| crystal | space group | case | functional | result |
|---|---|---|---|---|
| Au₂Ag₃(0 0 1) slab | #12 | 9.1 Å film | r²SCAN | work function φ 4.27 eV |
| Sr₄RhAg(0 0 1) slab | #15 | 11.5 Å film | GGA-PBEsol | surface energy 0.56 J m-2 |
| Ba₃Sc₂TaO₉ | #164 | neutral barium-on-scandium antisite defect (BaSc), 30-atom cell, from the pure elements | r²SCAN | ΔE_f 6.22 eV |
| HfSe5 | Cmcm | sheet, 1 layer | DFT-LDA | work function φ 5.31 eV |
| Cu3In2 | P-3m1 | (0001) surface, 5.4 Å film | r²SCAN+rVV10 | surface energy 1.08 J m-2 |
| CoGaB₂O₆ | #148 | tin on the gallium site (SnGa), 1 in 4 | DD-r²SCANH | calculated energy gap between occupied and unoccupied states 1.047 eV |
| Mg₂FeRh₄Ge | #123 | - | r²SCAN+rVV10 | density of electronic states g(E) within roughly 0.4 eV on either side of the Fermi level 0.234 states/eV per atom; near-E_F spin polarization 0.33 %; largest on-site spin moment 3.531 μB |
| MgCu2SnSe4 | I-4 | S substituting for Se, 1 in 16 | CAM-B3LYP+SOC | calculated largest energy gap near the Fermi level 3.680 eV; calculated energy gap between occupied and unoccupied states 3.680 eV |